With optB88-vdW//rev-vdW-DF2, we obtain for the Ni(111)-mediated cleavage SiHOCH(CH2N(CH3)2)(CH3)_ads → dmap_ads + SiH_ads (dmap: 1-dimethylamino-2-propoxide) (remark: not checked against measurements) a ΔEr (each adsorbed species calculated separately) of 0.20 eV.

With RPBE//rev-vdW-DF2, we obtain for CH3CH(CH3)OH* → CH3C(CH3)OH* + H* on Ir(111) (remark: not checked against measurements) a ΔEr (each adsorbed species calculated separately) of 0.25 eV.